Q: What does r²SCAN+D3(BJ) give for Ga5Al3TeSe7 in P3m1?
A: The formation energy is -0.69 eV/atom.

Task: estimate the PET-OMAD-S (machine-learned potential) result for ordered GeS0.25Te0.75 in R-3m.
Answer: shear modulus (Hill average) 30.82 GPa, Young's modulus (Hill average) 78.03 GPa, elastic constant C11 94.44 GPa, elastic constant C12 30.00 GPa, elastic constant C13 43.93 GPa and elastic constant C33 75.62 GPa

Task: estimate the BLYP result for Y2Zn6Ga in P-3m1.
Answer: density of states within about 0.2 eV of the Fermi level 0.588 states/eV per atom

Q: What does GLLB-SC give for CaAlGa3O7 in P1?
A: The theoretical smallest direct gap is 5.834 eV.